DFT results

DFT (PBE) run on InLuO7Si2 in #5 finished: conduction-band effective mass = 0.45 m_0
rev-vdW-DF2 run on carborundum in #194 finished: conduction-band effective mass = 0.17 m_0; vs measured: SiC (alpha, wurtzite, P63mc): electron mass = 0.6 m_e (300 K)
DFT (PBE) run on Zr3Si3N8 in P-6 finished: conduction-band effective mass = 0.45 m_0
DFT (PBE) run on Mg3SSe5Zn3 in #8, biaxially strained by +1.5% in the (001) plane finished: conduction-band effective mass = 0.14 m_0
DFT-LDA run on GaIn2O6Sc in #146, uniaxially strained by +1% along [1-100] finished: conduction-band effective mass = 0.28 m_0
DFT (PBEsol) run on orthorhombic tridymite (SiO2) in C2221 finished: conduction-band effective mass = 0.55 m_0; vs measured: SiO2 (amorphous): electron mass = 0.5 m_e (film, tunnelling effective mass, thermally grown thin oxide, Fowler-Nordheim tunnelling)
DFT (PBEsol) run on ordered In0.75Ga0.25Te in #97, biaxially strained by +4.5% in the (001) plane (remark: doubtful: the gap is so narrow that the bands may be inverted) finished: conduction-band effective mass = 0.30 m_0
r2SCAN meta-GGA run on NaCl-type caesium iodide, biaxially strained by +1.5% in the (001) plane finished: conduction-band effective mass = 0.37 m_0; vs measured: unstrained CsI (CsCl type, Pm-3m): electron mass = 0.42 m_e (band mass, not polaron mass)
DFT-LDA run on Bi6Se2Te7 in #12 finished: conduction-band effective mass = 0.11 m_0
r2SCAN meta-GGA run on B2H8Mg in #102, biaxially strained by +0.5% in the (100) plane finished: conduction-band effective mass = 0.60 m_0
DFT (PBEsol) run on B4NP3 in #25 finished: conduction-band effective mass = 0.36 m_0
r²SCAN+D3(BJ) run on In6S3Se2Te in #8 finished: conduction-band effective mass = 0.13 m_0
DFT (PBEsol) run on magnesium dichloride in #136 finished: conduction-band effective mass = 0.36 m_0
DFT-LDA run on cubic lead hafnium oxide finished: conduction-band effective mass = 0.27 m_0
PBEsol+D3(BJ) run on CaP2Zn2 in #164, biaxially strained by -1% in the (0001) plane finished: conduction-band effective mass = 0.33 m_0
LDA (VWN) run on ordered Mg0.5Zn0.5O in #166 finished: conduction-band effective mass = 0.27 m_0
DFT (PBEsol) run on Al2CaO6Zr in #123 finished: conduction-band effective mass = 0.59 m_0
DFT (PBE) run on O9Pb3SnTi2 in #6, uniaxially strained by -0.8% along [010] (remark: doubtful) finished: conduction-band effective mass = 1.55 m_0
DFT (PBEsol) run on tetragonal perovskite barium titanium oxide finished: conduction-band effective mass = 0.59 m_0; vs measured: electron mass = 6.5 m_e (n-type)
DFT (PBE) run on Al4As7Ga3 in #160, R3m configuration, 29% heteroatomic pairs finished: conduction-band effective mass = 0.06 m_0
GLLB-SC run on S4Se4Sn3Ti in #164 (remark: doubtful) finished: conduction-band effective mass = 0.67 m_0
DFT (PBEsol) run on Al2LaO6Y in #155, biaxially strained by -3% in the (10-10) plane (remark: doubtful: the cells may differ in a second way, such as a distortion that only some of them made, so their differences needn't come from the stated change) finished: conduction-band effective mass = 0.92 m_0
LAK run on Ge4SSe2Te in #6 finished: conduction-band effective mass = 0.25 m_0
revPBE run on MgPb2S2Se in #156 finished: conduction-band effective mass = 0.28 m_0